First-principles data

Within LDA, PtMo2VTe8 (space group P2/m) is found to have a net moment of 0.1 μB/atom. Within N12, FePtNi2Si5 (space group Imm2) is found to have a net moment of 0.0 μB/atom. Within HSE06, MnCuNaSe2 (space group Cm) (under biaxial strain of +0.8% in the (001) plane) is found to have a net moment of 0.0 μB/atom. Within rSCAN, B20 CrGe (space group P213) (under biaxial strain of -2% in the (001) plane) is found to have a net moment of 0.9 μB/atom. Within HSEsol, Cr7SrO12 (space group Im-3) is found to have a net moment of 1.0 μB/atom. PtCoMnMg (space group P-43m) was studied in PBEsol, where its net moment equals 1.0 μB/atom. Within N12, Cs4CrGeBr12 (space group R-3m) (+3% uniaxial strain along [0001]) is found to have a net moment of 0.1 μB/atom. Within r2SCAN, Ni5S (space group P-1) (at the lattice parameters of Pd5S) (remark: doubtful: the cells may differ in a second way, such as a distortion that only some of them made, so their differences needn't come from the stated change) is found to have a net moment of 0.6 μB/atom.